Calculations on thermal ALD of NiSi on Ni/Si-terminated NiSi(111) from Ni(CO)4, then SiH2I2 (doses: 10 Pa for 2 s then 100 Pa for 10 s, with 5 s purges) with a mean-field microkinetic model on rev-vdW-DF2 (worse than guessing on published processes) (remark: this model missed its lab check; growth from the precursor alone may be false; the model has no sink for the precursor's carbon, so any that stays limits growth; some by-products' volatility is assumed; no growth of NiSi, with solid C favoured; that may be false, as this functional puts deposition too far uphill; not yet steady) yield a net number of Ni atoms deposited per unit area per cycle at 200 °C of 0.033 atoms/nm² and a net number of Si atoms deposited per unit area per cycle at 200 °C of 0.00 atoms/nm².
With a mean-field microkinetic model on RPBE//rev-vdW-DF2 (worse than guessing on published processes), we obtain for thermal ALD of Ni on Ni(111) from Ni(CH2CHCH2)Cp, then CH3CH2OH (doses: 10 Pa for 2 s then 100 Pa for 10 s, with 5 s purges) (remark: this model missed its lab check; the model has no sink for the precursor's carbon, so any that stays limits growth; no growth of Ni; that may be false, as this functional puts deposition too far uphill) a net number of Ni atoms deposited per unit area per cycle at 100 °C of 0.00 atoms/nm², a net number of Ni atoms deposited per unit area per cycle at 200 °C of 0.00 atoms/nm², a net number of Ni atoms deposited per unit area per cycle at 300 °C of 0.00 atoms/nm² and a net number of Ni atoms deposited per unit area per cycle at 400 °C of 0.00 atoms/nm².